First-principles data

Formula & Symmetry & Method & Remark & Elastic constant C44 [GPa] & Poisson's ratio (Hill average) & Longitudinal speed of sound in a polycrystal [km/s] & Transverse speed of sound in a polycrystal [km/s] & Elastic Debye temperature [K] \\
\hline
Ta₂Mn₂CSi₂ & I4/mmm, No. 139 & HSE & doubtful & 69.72 & 0.232 & 5.644 & 3.335 & 458.8 \\